When a two-dimensional crystal of ZrSe2 (same cell size and shape as SnSe2) is calculated with HSEsol, the computed min. direct gap is 1.883 eV. When ScB5N6 [Amm2] is calculated with PBE+D3(BJ), the computed min. direct gap is 1.202 eV.